[PBEsol] Co [Fm-3m], solute Sn on the (111) surface, unreconstructed, with the B step (close-packed, with a triangular microfacet), on the vicinal (332) surface with terraces 11.3 Å wide, one Sn per 7.3 Å of step, with Sn as an adatom on the terrace, in an hcp hollow: height above the unrelaxed terrace = 2.06 Å, shortest Sn-Co distance = 2.56 Å